Crystal	System	Theory	Net spin on the atom (in its Voronoi cell) [electrons]
Si	Ge_Si-N_i, charge 0, spin 1/2, about Cs symmetry, nucleus: Si with 4 Si at 2.36 to 2.45 Å, 5.67 Å from the atom with the most spin	DD-PBE0 on HSE06 geometries	0.056